According to rVV10, C4H12F4O2S2Sn2 in P-1 (at a pressure of 6 GPa) (remark: without LO-TO splitting) has a top zone-centre optical mode of 3153 cm⁻¹.

According to MACE-MPA-0 (machine-learned potential), Au2InO4 in I41/a (remark: without LO-TO splitting) has a top zone-centre optical mode of 505 cm⁻¹.

At the DFT (LDA) level, AsLi6Sb in P-6m2 (remark: without LO-TO splitting) shows a top zone-centre optical mode of 476 cm⁻¹.

At the PET-MAD-S 1.6 (machine-learned potential) level, BiHf6In in Pm-3 (remark: without LO-TO splitting) shows a top zone-centre optical mode of 194 cm⁻¹.

At the AM05 level, CCo3Ga in Pm-3m (remark: without LO-TO splitting) shows a top zone-centre optical mode of 676 cm⁻¹.

According to DFT (PBEsol), F4La2Se2Sr in I4/mmm (remark: without LO-TO splitting) has a top zone-centre optical mode of 368 cm⁻¹.

At the MACE-MPA-0 (machine-learned potential) level, BCCr4 in I422 (remark: without LO-TO splitting) shows a top zone-centre optical mode of 633 cm⁻¹.

At the r²SCAN+D3(BJ) level, C18H10Cl2P2O4 in P21/c (remark: without LO-TO splitting) shows a top zone-centre optical mode of 3425 cm⁻¹.

At the DFT (PBEsol) level, K2CdH4 in I4/mmm (on the lattice of K2MgH4) (remark: without LO-TO splitting) shows a top zone-centre optical mode of 1234 cm⁻¹.

According to PET-OMAD-S (machine-learned potential), Ga2Ge2NY2 in I4/mmm (remark: without LO-TO splitting) has a top zone-centre optical mode of 493 cm⁻¹.

According to MACE-MPA-0 (machine-learned potential), AlN2Ti7 in Fm-3m (remark: without LO-TO splitting) has a top zone-centre optical mode of 539 cm⁻¹.

According to MACE-MPA-0 (machine-learned potential), Cu3Ti in Pm-3m (remark: without LO-TO splitting) has a top zone-centre optical mode of 214 cm⁻¹.

According to EAM (force field), CoFe2Pd3 in P2/m (remark: without LO-TO splitting) has a top zone-centre optical mode of 250 cm⁻¹.

At the PET-OMat-S (machine-learned potential) level, Au8Ni in I4/mmm (remark: without LO-TO splitting) shows a top zone-centre optical mode of 139 cm⁻¹.

According to SevenNet-l3i5+D3(BJ) (machine-learned potential), Mg2SnTe4 in I-42m (remark: doubtful: it relaxed to a cell whose proportions differ from the given one's by over 8%; without LO-TO splitting) has a top zone-centre optical mode of 247 cm⁻¹.

According to DFT (r2SCAN), Ga2LaLuNi4 in P-6m2 (remark: without LO-TO splitting) has a top zone-centre optical mode of 250 cm⁻¹.